compound; symmetry; case; functional; result
Ba6SnGeO2; P4/mmm; 1 + 1 superlattice; DFT-PBEsol; mean atomic volume 30.6 Å³ per atom
Ge1 Sn1 Y2; Amm2, No. 38; 3/3 SL; DFT-r2SCAN; ΔH_f -0.91 eV atom⁻¹
KZrO3; C2/m; -; B3PW91; computed VBM–CBM gap 5.18 eV
Au2 Ti1; Cmcm, No. 63; -; EAM (force field); "Hill shear modulus 24.76 GPa; aggregate Young's modulus Y (VRH) 70.02 GPa; highest phonon frequency at q = 0 for the cell used in the calculation 211.2 cm-1; Poisson's ratio (Voigt–Reuss–Hill average) 0.414; longitudinal sound velocity v_l (polycrystalline) 3.486 km/s; shear sound speed (polycrystalline) 1.337 km/s"
Pt6AgAu; P4/mmm; 1 + 1 superlattice; LAK; computed VBM–CBM gap 0.00 eV
Ir4 V1 W1; P2/c, No. 13; 2/2 SL; DFT-HSE06; ΔH_f -0.36 eV atom⁻¹
P1 Sb1 Si1 Zn1; Cc, No. 9; -; DFT-HSE06; computed VBM–CBM gap 1.48 eV
Cr2 Mo1 Ni2 W1; Pmma, No. 51; 2/2 SL; DFT-r2SCAN; "density ρ 11.21 g/cm^3; average nearest-neighbour interatomic distance 2.459 Å; cell parameter a 4.563 Å; b-axis lattice constant 4.770 Å; unit cell dimension c 6.824 Å; average nearest-neighbor distance around W (CN = 16) 2.796 Å"